DFT results

Crystal, System, Method, Remark, Result
gaseous MgEt(OH)⁺, "doublet, cation of: ethyl(hydroxo)magnesium", ωB97X-D3(BJ), -, zero-point energy 2.018 eV
gaseous SbH2Ph⁻, "doublet, anion of: dihydrido(phenyl)antimony", ωB97X-D3(BJ), the ion is at best metastable, zero-point energy 2.743 eV
gaseous SiF(NMe2), name: (dimethylamido)fluorosilicon, ωB97X-D3(BJ), -, zero-point energy 2.348 eV
gaseous SbF3, name: antimony trifluoride, ωB97X-D3(BJ), -, zero-point energy 0.163 eV
gaseous RuCl(CO)4⁻, "singlet, anion of: tetracarbonylchlororuthenium", ωB97X-D3(BJ), -, zero-point energy 0.920 eV
gaseous B(PH3), name: (phosphine)boron, ωB97X-D3(BJ), a ground state's spin is unsure, zero-point energy 0.712 eV; lowest harmonic wavenumber ν̃_min 217 1/cm; highest harmonic vibrational frequency 2519 1/cm
gaseous CH2I2, name: diiodomethane, ωB97X-D3(BJ), -, zero-point energy 0.754 eV; lowest harmonic wavenumber ν̃_min 121 1/cm; highest harmonic vibrational frequency 3250 1/cm
gaseous BCl(OtBu), name: (tert-butoxo)chloroboron, ωB97X-D3(BJ), -, zero-point energy 3.563 eV
gaseous CoCp(NH3), name: ammine(cyclopentadienyl)cobalt, ωB97X-D3(BJ), -, zero-point energy 3.298 eV
gaseous CrBr⁺, "quintet, cation of: chromium monobromide", ωB97X-D3(BJ), -, zero-point energy 0.023 eV; vibrational wavenumber in the harmonic approximation 376 1/cm
gaseous CuCp(NCMe), name: (acetonitrile)(cyclopentadienyl)copper, ωB97X-D3(BJ), -, zero-point energy 3.555 eV
gaseous NH2OH, name: hydroxylamine, ωB97X-D3(BJ), -, zero-point energy 1.112 eV; lowest harmonic wavenumber ν̃_min 433 1/cm; highest harmonic vibrational frequency 3858 1/cm